Calculated properties

* NbTi$_3$CN$_3$ (R3m, No. 160), point defect $\mathrm{Ti_{Nb}}$[0], 32-atom simulation cell: PBEsol mean outward shift of the defect site's first shell of neighbours -0.037 Å, largest shift of a host atom 0.040 Å
* GaAlAs2 (P3m1), neutral Al interstitial, under -0.8% of biaxial strain in the (0001) plane, 36-atom cell, from the pure elements: r2SCAN (remark: doubtful: it includes the strain energy of another functional's geometry) formation energy 2.69 eV